First-principles data

Calculations on cobalt monosilicide (110)/lanthanum yttrium oxide (001) with r²SCAN+rVV10 with HSE06 band edges (remark: this method failed a lab check: a barrier's change between two metals on one substrate) yield an n-type Schottky barrier height of 2.62 eV and a p-type Schottky barrier height of 3.73 eV. With r²SCAN+rVV10, we obtain for the tin(100)/dimolybdenum carbide (111) interface a work of separation of 2.52 J m-2, a W$_{adh}$ (upper limit 2 × metal surface energy) of 1.19 J m-2, an angle of contact of 0 degrees and an interface distance d$_{int}$ of 1.53 angstrom.